We ran GGA-PBEsol on KZnCl3 (Pm-3m) and found that its Hill-averaged Poisson ratio is 0.293, its aggregate compressional wave velocity V_P is 4.742 km s⁻¹, its transverse elastic wave velocity in the polycrystal is 2.567 km s⁻¹ and its Debye temperature Θ_D from the average sound velocity is 299.6 K.
Experimentally, SrO (Fm-3m) has a longitudinal speed of sound of 5.674 km/s (300 K, Hill average of single-crystal elastic constants). Experimentally, SrO (cubic, Fm-3m) has a Poisson's ratio of 0.21 (293 K, polycrystal average from single-crystal data). When strontium monoxide (P63/mmc) is calculated with AM05 (remark: doubtful), the Hill-averaged Poisson ratio is 0.339 and the aggregate compressional wave velocity V_P is 4.998 km s⁻¹.
When Lu6In2N (Fm-3m) is calculated with r²SCAN, the Hill-averaged Poisson ratio is 0.250, the aggregate compressional wave velocity V_P is 3.519 km s⁻¹, the transverse elastic wave velocity in the polycrystal is 2.032 km s⁻¹ and the Debye temperature Θ_D from the average sound velocity is 235.3 K.
We ran GGA-PBEsol on CaLu2O4 (Fd-3m) and found that its Hill-averaged Poisson ratio is 0.326, its aggregate compressional wave velocity V_P is 5.173 km s⁻¹, its transverse elastic wave velocity in the polycrystal is 2.629 km s⁻¹ and its Debye temperature Θ_D from the average sound velocity is 357.7 K.
We ran GGA-PBEsol on NbRu4Al (F-43m) and found that its Hill-averaged Poisson ratio is 0.404, its aggregate compressional wave velocity V_P is 5.779 km s⁻¹, its transverse elastic wave velocity in the polycrystal is 2.319 km s⁻¹ and its Debye temperature Θ_D from the average sound velocity is 317.7 K.
We ran r²SCAN on KBaAs (F-43m) and found that its Hill-averaged Poisson ratio is 0.292, its aggregate compressional wave velocity V_P is 3.356 km s⁻¹, its transverse elastic wave velocity in the polycrystal is 1.820 km s⁻¹ and its Debye temperature Θ_D from the average sound velocity is 177.4 K.
When La6C2SnSb (Fm-3m) is calculated with HSE, the Hill-averaged Poisson ratio is 0.223, the aggregate compressional wave velocity V_P is 4.458 km s⁻¹, the transverse elastic wave velocity in the polycrystal is 2.663 km s⁻¹ and the Debye temperature Θ_D from the average sound velocity is 288.8 K.
We ran GAM on Sc4PbTe3 (Pm-3m) and found that its Hill-averaged Poisson ratio is 0.311, its aggregate compressional wave velocity V_P is 3.752 km s⁻¹, its transverse elastic wave velocity in the polycrystal is 1.964 km s⁻¹ and its Debye temperature Θ_D from the average sound velocity is 218.9 K.